{"compound": "nickel monoaluminide", "space_group": "#221", "system": "H_i center, isostructural with CsCl, 108 atomic sites per supercell", "method": "r²SCAN", "remark": "the lone H has another site of nearly the same energy", "largest principal component of the elastic dipole tensor P [eV]": 3.9}
{"compound": "tungsten", "space_group": "#229", "system": "O_i center, 108 atoms in the defect-free supercell", "method": "r²SCAN", "largest principal component of the elastic dipole tensor P [eV]": 18.8}